Calculated properties

compound  system  method  remark  result
gas-phase silylation Ru(Me-amd)2(CO)2 + Si2H6 → Ru(Me-amd)(SiH3)(CO)2 + SiH3N(C(CH3)(NCH3))(CH3)  Me-amd: N,N'-dimethylacetamidinate  PBE0-D3(BJ)//ωB97X-D3(BJ) (ωB97X-V for some structures)  not checked against measurements  ΔH_rxn at 298 K -40.8 kJ mol⁻¹
added Mo atom in a-HfAl₂O₅  q = 0, mean over supercells  DD-PBE0 on r²SCAN geometries  not checked against measurements; a learned potential made the glass; a saddle is unconfirmed; a lower path may be missing  E_m (10 Å, from lowest-energy site) 3.39 eV
amorphous In-Ga-O with In:Ga = 2:1  O atom (bonded to 3 In at 2.08 to 2.10 Å), defect-free quenched configuration #1  HSE06 on r²SCAN geometries  such values missed their lab check; a learned potential made the glass  ¹⁷O QCC (C_Q) 5.34 MHz
bare Ru(0001) surface  ordered monolayer of the thiol C11H24OS (R-SH → RS* + ½ H2, R = 11-hydroxyundecyl)  rev-vdW-DF2  this kind of calculation missed its lab check  surface density that minimises the energy per adsorbed molecule (3.97, 4.54 and 5.29 compared) 4.54 molecules/nm²